Simulation summary

When the reaction MoO(OH)I2* + H* → MoOI2* + H2O* on Mo(321) is calculated with harmonic transition-state theory on optB88-vdW//rev-vdW-DF2 (remark: the same calculation in rev-vdW-DF2 missed its lab check on barriers; a bond is so stretched that an adsorbate may be little more than its pieces; the path may rise further; the barrier may be far too high, as the path may not begin at the reactant's lowest pose; only an estimate, as no saddle converged), the log10 of the forward rate constant in s⁻¹ at 200 °C, per site at unit coverages is -7.9, the log10 of the forward rate constant in s⁻¹ at 300 °C, per site at unit coverages is -4.2, the log10 of the forward rate constant in s⁻¹ at 400 °C, per site at unit coverages is -1.7 and the log10 of the backward rate constant in site⁻¹ s⁻¹ at 300 °C and unit coverages is 5.7.

When cyclo[C(CHC)CHCHCHCH]* → CHCHCHC(CH)CHC* on Ru(0001) is calculated with harmonic transition-state theory on rev-vdW-DF2 (remark: this method missed its lab check on barriers), the decadic logarithm of the forward rate coefficient in s⁻¹ at 200 °C is 3.1, the decadic logarithm of the forward rate coefficient in s⁻¹ at 300 °C is 4.8, the decadic logarithm of the forward rate coefficient in s⁻¹ at 400 °C is 6.0 and the log10 of the reverse rate coefficient in s⁻¹ at 300 °C is 6.9.